Cu2MoO4 (Fddd) by r2SCAN + spin-orbit coupling → intrinsic σ/τ at 900 K 0.00057 ×10¹⁸ per Ω m s
NaNdSe2 (R-3m) by r2SCAN + spin-orbit coupling → intrinsic σ/τ at 900 K 5.4e-05 ×10¹⁸ per Ω m s
monoclinic Cu₂SiSe₃ (Cc, no. 9) by r2SCAN + spin-orbit coupling (remark: The undoped crystal's own electrons and holes change the coefficient by 10 μV/K or more up to 10¹⁸ per cm³ at 600 K and up to 10¹⁹ at 900 K, and the second set's often at heavier doping and lower temperature too. Those values, of which some even have their sign reversed, hang on the gap, and on giving electrons and holes the same relaxation time. r2SCAN usually makes a gap too narrow. HSE06 gives these bands a gap of 1.37 eV) → intrinsic σ/τ at 600 K 0.0077 ×10¹⁸ per Ω m s, intrinsic σ/τ at 900 K 0.12 ×10¹⁸ per Ω m s
costibite CoSbS (Pmn21) by r2SCAN + spin-orbit coupling (remark: The undoped crystal's own electrons and holes change the coefficient by 10 μV/K or more up to 10²⁰ per cm³ at 300 K, up to 10²⁰ at 600 K and up to 10²⁰ at 900 K, and the second set's often at heavier doping and lower temperature too. Those values, of which some even have their sign reversed, hang on the overlap, and on giving electrons and holes the same relaxation time. r2SCAN can close a real gap. HSE06 gives these bands a gap of 0.58 eV) → intrinsic σ/τ at 300 K 3.3 ×10¹⁸ per Ω m s, intrinsic σ/τ at 600 K 6.9 ×10¹⁸ per Ω m s, intrinsic σ/τ at 900 K 12 ×10¹⁸ per Ω m s
hexagonal LiTbGe (P-62m, no. 189) by r2SCAN + spin-orbit coupling (remark: The undoped crystal's own electrons and holes change the coefficient by 10 μV/K or more up to 10²⁰ per cm³ at 300 K, up to 10²⁰ at 600 K and up to 10²¹ at 900 K, and the second set's often at heavier doping and lower temperature too. Those values, of which some even have their sign reversed, hang on the overlap, and on giving electrons and holes the same relaxation time. r2SCAN can close a real gap. In the DFT code and without spin-orbit coupling, HSE06 gives these bands no gap) → a-axis electrical conductivity per relaxation time σ/τ of the undoped material at 300 K 4.3 ×10¹⁸ per Ω m s, a-axis electrical conductivity per relaxation time σ/τ of the undoped material at 600 K 6.4 ×10¹⁸ per Ω m s, a-axis electrical conductivity per relaxation time σ/τ of the undoped material at 900 K 8.5 ×10¹⁸ per Ω m s, intrinsic σ/τ along c at 300 K 21 ×10¹⁸ per Ω m s, intrinsic σ/τ along c at 600 K 33 ×10¹⁸ per Ω m s, intrinsic σ/τ along c at 900 K 46 ×10¹⁸ per Ω m s
orthorhombic TlAgS (Pnma, no. 62) by HSE06 + spin-orbit coupling → intrinsic σ/τ at 600 K 0.00040 ×10¹⁸ per Ω m s, intrinsic σ/τ at 900 K 0.017 ×10¹⁸ per Ω m s
tetragonal copper(I) tetrathiophosphate (I-42m, no. 121) by r2SCAN + spin-orbit coupling (remark: The undoped crystal's own electrons and holes change the coefficient by 10 μV/K or more up to 10¹⁸ per cm³ at 900 K, and the second set's often at heavier doping and lower temperature too. Those values hang on the gap, and on giving electrons and holes the same relaxation time. r2SCAN usually makes a gap too narrow. HSE06 gives these bands a gap of 2.11 eV) → a-axis electrical conductivity per relaxation time σ/τ of the undoped material at 600 K 7.7e-05 ×10¹⁸ per Ω m s, a-axis electrical conductivity per relaxation time σ/τ of the undoped material at 900 K 0.0091 ×10¹⁸ per Ω m s, intrinsic σ/τ along c at 600 K 4.2e-05 ×10¹⁸ per Ω m s, intrinsic σ/τ along c at 900 K 0.0043 ×10¹⁸ per Ω m s
monoclinic Mg₂Sn₂As₃P (C2, no. 5) by HSE06 + spin-orbit coupling → intrinsic electrical conductivity in the most conductive direction divided by the relaxation time at 900 K 0.00051 ×10¹⁸ per Ω m s, σ/τ (no doping, second principal direction, T = 900 K) 0.00045 ×10¹⁸ per Ω m s, undoped electrical conductivity over relaxation time along the third principal axis at 900 K 0.00042 ×10¹⁸ per Ω m s